clean wz-ZnO(10-10) surface, surface Zn atom (bonded to H and 2 O; 0.3 Å above the adsorbate-free surface's top heavy atom) beside reacted SiH4 (split into SiH3 (on O) and H (on Zn)), adsorbate coverage of 0.75 per nm²; r²SCAN+rVV10 (remark: other products may be lower); Zn–H bond length 1.54 Å; Zn–O bond length 1.98 Å